Simulation summary

compound, space group, case, method, result
Zr2CN, C2/m, biaxially strained by +1.2% in the (001) plane, AM05, volume 12.5 Å³/atom
B2NP, P-3m1, -, DFT-LDA, density of states within about 0.2 eV of the Fermi level 0.276 states/eV per atom; mean Fermi velocity 9.923 10⁵ m/s
Zn5S4Se, R3m, -, MACE-MPA-0 (machine-learned potential), elastic constant C44 25.69 GPa
VTaO4, I41md, -, GGA-PBE, density of states within about 0.4 eV of the Fermi level 0.351 states/eV per atom; spin polarisation near the Fermi level 98.30 %; largest spin moment on one atom 1.786 μB; energy relative to the Cmc21 structure -186.6 meV/atom